intact Si–Si bond close to the Si<sub>4</sub>O<sub>5</sub>N<sub>2</sub>/Si(001) interface, 1.0 Å into the Si from interface 1, total charge 0, reaction: Si-Si + H2O → Si-OH + H-Si by HISS + transition-state theory with a kT/h prefactor (remark: one path at one site in one model; not checked against measurements) -> log10(k<sub>f</sub>/s⁻¹) with zero-point energy correction at 125 °C -14.3, log10(k<sub>f</sub>/s⁻¹) with zero-point energy correction at 400 °C -2.9, log10 k_−1 (k_−1 in s⁻¹, reverse step, ZPE-corrected) at 125 °C -12.4, log10 k_−1 (k_−1 in s⁻¹, reverse step, ZPE-corrected) at 400 °C -1.8
supported Pt_5 cluster on bare β-phase Si<sub>3</sub>N<sub>4</sub>(0001), unreacted adsorbed state by r²SCAN+rVV10 (remark: this method missed its lab check; the surface is metastable, as it has a lower form) -> energy of the heaped or upright form less the flat-lying form 0.72 eV
a-InGaZnO (In:Ga:Zn = 1:1:2), O atom (bonded to 2 In and 2 Zn at 1.96 to 2.30 Å), no defects, quench #1 by r²SCAN with semicore states (remark: such values missed their lab check; a learned potential made the glass) -> C_Q(¹⁷O) -1.89 MHz
α-AlF<sub>3</sub>(01-12), six-coordinated site, ligand transfer F* + TiCl4 → Cl* + TiFCl3, which hands Cl to a top Al atom (originally bonded to 6 F), periodic surface cell, 1.92 nm² in area by r²SCAN+rVV10 -> Bader charge of the reacting Al at the TS 2.65 e, Bader charge of the reacting F at the TS -0.64 e, Bader charge of the reacting Ti at the TS 2.13 e, Bader charge of the reacting Cl at the TS -0.79 e
Si dangling bond back-bonded to three Si atoms near the Al<sub>2</sub>O<sub>3</sub>/Si(001) interface, 0.9 Å into the Si from interface 1, the upper (001) face of Si against Al2O3, total charge 0, reaction: Si• + NH3 → Si-NH2 + H by r²SCAN+rVV10 (remark: one path at one site in one model; the bonds that change differ from those named; the released atom ends up bonded, not free; not checked against measurements) -> forward reaction barrier 1.72 eV
the reaction Al(Me-amd)I* → Al(Me-amd)* + I* on Al-terminated θ-CuAl2(001), Me-amd: N,N'-dimethylacetamidinate by harmonic transition-state theory on RPBE//rev-vdW-DF2 -> decadic logarithm of the forward rate coefficient in s⁻¹ at 200 °C 6.4, decadic logarithm of the forward rate coefficient in s⁻¹ at 300 °C 7.5, decadic logarithm of the forward rate coefficient in s⁻¹ at 400 °C 8.4, base-10 logarithm of the per-site reverse rate constant in s⁻¹ at 300 °C and unit coverages 10.9
Si0.5Ge0.5(100), with OH on each dimer's Si and H on its Ge, on alternate sides of the row, Mo atom (in ClMoO2; bonded to 2 O and Cl, and to O of the surface) of the adsorbed product of the step O-H* + MoO2Cl2 → O-MoO2Cl* + HCl, coverage 0.82 per nm² by r²SCAN+rVV10 (remark: one random arrangement of the alloy; the product may have lower forms) -> Mo–O bond length 1.70 angstrom, Mo–Cl bond length 2.25 angstrom, interatomic distance of the Mo-O bond (adsorbate to substrate) 1.83 angstrom, vertical distance above the highest heavy atom of the adsorbate-free surface 1.0 angstrom
wurtzite GaN with Zn on 18.8% of the cation sites and compensating vacancies on 6.25% of the N sites, no applied stress, one quasirandom Ga<sub>39</sub>Zn<sub>9</sub>N<sub>45</sub> supercell, single-domain homogeneous reversal by way of the h-BN-type structure by DFT (r2SCAN) -> P<sub>s</sub> along c (ΔP/2) 118.9 μC/cm2
Si(110) with a monolayer of H (one on each outermost Si atom), etch step (*Si)(*SiH)2SiF + H2O(g) → (*SiH)2SiF(OH) + *SiH (H2O breaking the Si-Si back bond), simulation box with 1.25 nm² in-plane area by HSE06-D3(BJ)//r²SCAN+rVV10 with a CCSD(T) cluster correction (remark: r2SCAN+rVV10 missed its lab check on barriers; a higher saddle may lie on the way) -> energy barrier from the adsorbed reactants to the transition state 1.42 eV, E(TS) − E(separated reactants) 1.22 eV, ΔE‡_rev 1.75 eV
SiO<sub>2</sub> (amorphous, F coverage 4.1 nm⁻²), etch step (*O)2SiF2 + COF2(g) → (*O)SiF3 + *OCOF (COF2 breaking the Si-O back bond), Si site with initial bond lengths Si-F 1.56, 1.58 Å and Si-O 1.60, 1.61 Å, breaking the 1.61 Å bond, 1.45 nm² cell by r²SCAN+rVV10 (remark: one edge is a state of the slab's back; one patch of a glass that a learned potential made; one site of one small amorphous model; the surface is metastable, as it has a lower form) -> slab HOMO energy vs. vacuum before the reaction step -8.84 eV, vacuum-referenced lowest unoccupied eigenvalue of the slab prior to the step -2.35 eV
otherwise clean pseudomorphic Ge<sub>0.875</sub>Sn<sub>0.125</sub>(001)-2×1 on Ge (−1.9% in-plane strain), reaction H* + H* → H2(g) (recombinative desorption) at neighbouring atoms of two dimers in one row (Ge-H and Ge-H), slab model with a 2.56 nm² lateral cell by transition-state theory on HSE06-D3(BJ)//r²SCAN+rVV10 (remark: r2SCAN+rVV10 missed its lab check on barriers; a state with two lone dangling bonds may have a lower, spin-polarized form; one random arrangement of the alloy) -> log10 of the rate constant in s⁻¹ at 300 °C 1.2, log10 of the rate constant in s⁻¹ at 400 °C 3.0, log10 of the rate constant in s⁻¹ at 500 °C 4.3
(010)-oriented monoclinic HfO<sub>2</sub> between (110)-oriented molybdenum electrodes with an additional 5.6 oxygen atoms per square nanometre, Mo atom (bonded to 2 O at 2.16 to 2.47 Å and 9 Mo at 2.60 to 3.17 Å; in the electrode's outer plane) in a stack by DFT (r2SCAN) (remark: one small model of the interface) -> Bader partial charge q of molybdenum (ground state) 0.39 e
heavily doped GaAs (F-43m) with 3.12% substitution of Ga by Be ([Be] = 6.9×10²⁰ cm⁻³), periodic neutral impurities, r2SCAN lattice of the undoped host, spin-orbit coupling neglected by TASK on r²SCAN geometries (remark: not checked against measurements) -> ΔE<sub>VBM</sub> (doped minus undoped, host cores aligned) 0.055 eV, unfolded spectral weight of the valence band maximum 99 %, Be-projected weight of the valence-band edge 0.5 %, change in CBM energy due to doping, with the host atom cores as reference 0.075 eV, remaining spectral weight at the bottom of the conduction band 97 %, projection of the CBM state onto Be 0.4 %
the aqueous cleavage of the Si-F bond of SiF3-F by HO2⁻ (keeping its O-O bond), 3 further explicit waters, etchant at 1 mol/L, associative path by ωB97M-V/C-PCM//B3LYP-D4 (remark: this method missed its lab check) -> Gibbs energy of the fourth transition state relative to the separated reactants (Si-F breaks and 3 H transfers, 25 °C) -37.9 kJ/mol, G(product complex) − G(separated reactants) at 25 °C -66.7 kJ mol⁻¹
two-atom system of uncharged Li and Ba in free space, lowest state found, impact parameter b = 0, vs. E<sub>cm</sub> by scalar-relativistic ωB97M-V (remark: not checked against measurements) -> r<sub>min</sub>(E = 1000 eV) 0.3454 angstrom, r<sub>min</sub>(E = 3000 eV) 0.2105 angstrom
Pca2_1 ZrO<sub>2</sub>:Ge with 6.25% Ge on the cation sublattice and 1.56% uncompensated O vacancies on the O sublattice, zero external stress, one special quasi-random Zr<sub>30</sub>Ge<sub>2</sub>O<sub>63</sub> cell, domain-wall-free switching with interchange of the spacer and polar layers by DFT (r2SCAN) (remark: not checked against measurements) -> ΔE<sub>sw</sub> (switching barrier) 31.0 meV per formula unit, E<sub>reversed</sub> − E<sub>initial</sub> (dopants fixed in place) 17.9 meV per formula unit, P<sub>s</sub> along c (ΔP/2) 41.1 μC/cm2
a rearranged form of bare monoclinic HfO2(001), after adsorbing 8.5 HBr per nm², 1.05 nm² cell by r²SCAN+rVV10 (remark: a rebuilt layer, which a real surface needn't reach) -> mean Bader charge before modification of surface O bonded to 1 H of the added atoms -1.28 e, q_O from Bader analysis, averaged over surface O with 1 bonded added H, after modification -1.31 e, mean O–Hf back-bond length before modification, for back bonds that stay intact, surface O bonded to 1 of the added H 1.976 angstrom, average length of the unbroken O–Hf back bonds after surface modification, for surface O atoms with 1 added H attached 2.098 angstrom
bare Pt(111), reaction Mo(NMe2)4 → Mo(NMe2)3* + NMe2* (Mo(NMe2)4 = tetrakis(dimethylamido)molybdenum), 1.07 nm² cell, gas at 10 Pa by transition-state theory on r²SCAN+rVV10 (remark: this method missed its lab check on sticking probabilities; a higher saddle may lie on the way; crowded by its periodic images; its electronic state is in doubt; other bonds change too; the product can fall back, so it assumes a further step that takes 1 s) -> log10(r<sub>net</sub> / s⁻¹) per site at 150 °C, competing reactions neglected 0.4, log10(r<sub>net</sub> / s⁻¹) per site at 250 °C, competing reactions neglected 0.7, log10(r<sub>net</sub> / s⁻¹) per site at 350 °C, competing reactions neglected 0.9, log10(r<sub>net</sub> / s⁻¹) per site at 450 °C, competing reactions neglected 1.0
CO<sub>2</sub> on the (111) surface of iridium by rev-vdW-DF2 (remark: this method missed its lab check on binding energies) -> adsorption free energy in the harmonic approximation at 200 °C and 10 Pa 0.77 eV, adsorption free energy in the harmonic approximation at 300 °C and 10 Pa 0.96 eV, adsorption free energy in the harmonic approximation at 400 °C and 10 Pa 1.14 eV
splitting of adsorbed RuF into ruthenium and fluorine adatoms on the (0001) face of ruthenium already covered with 23.6 boron atoms per square nanometer, slab area 1.02 × 10⁻¹⁴ cm² per cell by RPBE//rev-vdW-DF2 (remark: the surface itself rearranges; the layer rearranges into a lower form than its reference; the layer has a lower arrangement that the search missed; the search may have missed a lower arrangement of the layer; only an estimate, as no saddle converged; the top lies below the separated reactants or products) -> activation barrier for the back reaction starting from separately adsorbed products 0.70 eV
1,3-dimethylimidazol-2-ylidene adsorbed on amorphous Si2N2O with 1.7 NH2, 3.4 OH and 3.4 NH per nm², molecular adsorption, coverage 0.85 nm⁻² by r²SCAN+rVV10 (remark: one small patch, and a learned potential made the glass; the surface is metastable, as it has a lower form) -> shortest interfacial C-H bond, adsorbate C to substrate H 1.64 angstrom, largest change in C-N bond length on adsorption -0.010 angstrom
dissociative attachment process e + RuS<sub>2</sub> → S + RuS⁻ in the gas phase by r²SCAN-D4//ωB97X-D3(BJ) (remark: not checked against measurements; a ground state's spin is unsure) -> thermochemical threshold at 0 K 2.40 eV
epitaxial Zr strained to the in-plane lattice of Mo(100), 3-monolayer film by r²SCAN+rVV10 (remark: the slab's magnetism may be an artefact) -> WF 4.10 eV, min. distance, first deposited layer to substrate molybdenum atoms 2.89 angstrom, magnitude of the Hirshfeld spin population N↑ − N↓ per atom in the top layer 0.57 Bohr magnetons, ε<sub>d</sub> − E<sub>F</sub> (top layer) 1.50 eV
aqueous conversion of [Ga(C3H10N2)(H2O)4]³⁺ (octahedral, singlet, ligand bound by 2 amine N) to [Ga(C3H11N2)(OH)(H2O)4]³⁺ (octahedral, singlet, ligand bound by 1 amine N, protonated at amine N), balanced by liquid water; ligand, in any protonation state: 1,3-diaminopropane by ωB97M-V/SMD//B3LYP-D4 with 12 explicit outer waters and a learned potential's vibrations (remark: not checked against measurements; unsure by about 10 kJ/mol) -> ΔG°(25 °C) 9.0 kJ mol⁻¹
amorphous In-Ga oxide (In:Ga = 3:1), O atom (bonded to 2 In and 1 Ga; 2.96 Å from the defect) at interstitial H (charge -1; as a hydroxyl; nearest metals In at 2.6 Å, Ga at 2.6 Å, In at 2.8 Å, In at 2.8 Å and In at 3.1 Å) by HSE06 on r²SCAN geometries (remark: such values missed their lab check; a learned potential made the glass; it may ionize in a larger cell; metals trap two of the electrons, and in HSE06 such forms are almost never as stable as charge +1; includes a lasting rearrangement of the glass; the sign means little, as η is near 1) -> C_Q(¹⁷O) -3.86 MHz
an isolated pair of neutral Ru and Pb atoms, lowest electronic state found, spin-unrestricted by scalar-relativistic MP2 (remark: unlike r2SCAN's) -> twice the total spin projection (2S_z) at 0.5 Å 2, twice the total spin projection (2S_z) at 1 Å 0.00, twice the total spin projection (2S_z) at 1.1 Å 0.00, twice the total spin projection (2S_z) at 1.2 Å 0.00, twice the total spin projection (2S_z) at 1.6 Å 2, twice the total spin projection (2S_z) at 1.8 Å 0.00
aqueous-phase hydrolysis of the Ga-As linkage by water in the Ga(OH)<sub>2</sub>(H<sub>2</sub>O)-AsH<sub>2</sub> cluster representing GaAs, 1 further explicit water, in pure water, hydrolysis by PBE0-D3(BJ)/SMD//B3LYP-D4 (remark: this method missed its lab check; includes the metal's uptake of water; the metal may hold too few waters) -> Gibbs free energy of the reactant complex relative to the separated reactants at 25 °C -1.6 kJ mol⁻¹, Gibbs energy of the first transition state relative to the separated reactants (3 H transfers, 25 °C) 65.1 kJ/mol, free energy of the intermediate with respect to the isolated reactants at 25 °C (bond unbroken, no new group on the metal center except water) 29.5 kJ mol⁻¹, Gibbs energy of the second transition state relative to the separated reactants (Ga-O forms and Ga-As breaks, 25 °C) 66.3 kJ/mol, G(product complex) − G(separated reactants) at 25 °C 20.3 kJ mol⁻¹
O-site vacancy in amorphous quaternary In–Ga–Zn–O, In:Ga:Zn = 2:3:1, 174-atom cell, configuration 8, Fermi energy at the conduction band edge, ½O<sub>2</sub> reference by DFT (r2SCAN) (remark: a learned potential made the glass; not checked against measurements; corrected for the glass's own relaxation) -> formation plus migration energy for long-range diffusion, from the lowest-energy site, charge state +2 3.22 eV
amorphous In-Zn mixed oxide with a molar In-to-Zn ratio of 1:1, O atom (bonded to 3 In at 2.05 to 2.20 Å), no defects, quench #2 by r²SCAN with semicore states (remark: such values missed their lab check; a learned potential made the glass) -> C_Q(¹⁷O) 3.93 MHz
short-circuited CoSi<sub>2</sub>(001)/ZrO<sub>2</sub>(001)/CoSi<sub>2</sub>(001) capacitor with a ferroelectric Pca2_1 film and Co-terminated electrodes, 8 cation layers thick, fluorite-type CoSi<sub>2</sub> strained to match the film, abrupt interfaces, single domain, polarization relative to cubic fluorite by PBEsol with a finer k-mesh on r²SCAN+rVV10 geometries (remark: the same calculation in HSE06 missed its lab check) -> n-type Schottky barrier with polarisation pointing away from the interface 1.26 eV, electron injection barrier at the electrode to which the polarization points 2.26 eV, E<sub>F</sub> − E<sub>V</sub> at the interface that the polarisation points away from 2.60 eV, p-type Schottky barrier with polarisation pointing towards the interface 1.61 eV
Lu<sub>2</sub>Au [Pnma], structure optimized with r2SCAN, axes chosen so that c > a > b by DFT (PBEsol) -> specific Sharvin conductance, (001) plane 0.230 ×10¹⁵ S/m², specific Sharvin conductance, (100) plane 0.219 ×10¹⁵ S/m², specific Sharvin conductance, (010) plane 0.287 ×10¹⁵ S/m², specific Sharvin conductance, (110) plane 0.280 ×10¹⁵ S/m², specific Sharvin conductance, (101) plane 0.230 ×10¹⁵ S/m², specific Sharvin conductance, (011) plane 0.280 ×10¹⁵ S/m²
amorphous Ga-Zn oxide (Ga:Zn = 1:5), Ga atom (bonded to 4 O at 1.83 to 1.90 Å) (the higher in coupling of 2 such), defect-free, quenched sample 2 by LAK on r²SCAN geometries (remark: such values missed their lab check; a learned potential made the glass) -> ⁷¹Ga C_Q 10.4 MHz